Simulation summary

r2SCAN run on Cl occupying the oxygen site in underdense a-InGaZnO4 (ρ = 5.53 g cm⁻³), at an O site originally bonded to Ga at 1.81 Å, Ga at 1.90 Å, In at 2.14 Å, Fermi level at the conduction band minimum, against ½Cl2 and ½O2 (remark: a learned potential made the glass; not checked against measurements; one site in one model; the ion has left its site, so it's more like an interstitial near a neutral vacancy) finished: formation energy in charge state -1 = 2.70 eV
r2SCAN+rVV10 run on dried non-crystalline SiO2 with strained, surface-exposed Si and free OH at an areal density of 1.4 nm⁻², O atom (in C3H5O2; bonded to C, and to Si of the surface) of reacted EtCOOH (split into C3H5O2 (on Si) and H (on O)), coverage 0.69 per nm² (remark: one small patch, and a learned potential made the glass; the surface is metastable, as it has a lower form; other products may be lower) finished: O-C bond distance = 1.36 Å, O(adsorbate)-Si(surface) bond distance = 1.66 Å, z − z(top heavy atom of the adsorbate-free surface) = 0.5 Å
r2SCAN+rVV10 run on Hf(OMe)4 adsorbed on hydroxylated monoclinic HfO2(-111), with 2.3 terminal OH and 2.3 bridging OH per nm², coverage 0.76 per nm², intact (remark: not checked against measurements; counts from the monomer, though the vapour can be largely dimers; a bond of the surface opens) finished: adsorption energy (negative if bound) = -4.29 eV
r2SCAN on r2SCAN+rVV10 geometries run on dimerized Si(100) (2×1) fully covered by OH/H pairs, one per dimer, with the OH groups in line along one side of the row, S atom (in F4S, which has no bond to the surface; bonded to 4 F) of reacted SF6 (split into F4S (with no bond to the surface) and 2 × F (on Si)), coverage 0.85 per nm² (remark: other products may be lower) finished: ground-state q_Bader(S) = 2.61 e
rev-vdW-DF2 run on decomposition of adsorbed Ru(C2H5)(CO)2 to adsorbed Ru(CO)2 and adsorbed C2H5 on the Ru(10-11) surface (remark: this method puts whole depositions too far uphill) finished: surface reaction energy ΔE, each adsorbate in its own cell = -0.23 eV